When W-site Ni paired with a neighbouring S vacancy in free-standing ML 2H-WS2 is calculated with rev-vdW-DF2 (remark: a lower bound, as the guest's own compounds aren't counted; not checked against measurements), the formation energy in charge state 0, W-rich conditions, with Ni in equilibrium with fcc Ni is 4.40 eV and the formation energy in charge state 0, S-rich conditions, with Ni in equilibrium with fcc Ni is 3.15 eV.